When Pt3AgIn2 (space group P4/mmm) is calculated with LDA, the calculated band-gap energy is 0.00 eV.
When monoclinic tungsten aluminum oxide (WAlO₄) (space group C2/m, #12) (+1% biaxial strain in the (100) plane) is calculated with PBEsol, the strain energy is 2.309 meV/atom and the average in-plane normal stress (+ tensile, − compressive) is 3.900 GPa.
When orthorhombic BaBF₅ (space group Pmn2₁, #31) (+0.5% biaxial strain in the (001) plane) is calculated with HSE06, the calculated Eg^dir is 9.840 eV.
When 1T-SnSe2 (space group P-3m1) (+1.5% biaxial strain in the (10-10) plane) is calculated with HSE06+D3, the electron effective mass m* is 0.38 m_e. In experiments on unstrained SnSe2 (trigonal, P-3m1), the electron mass is 2.9 m_e (density-of-states).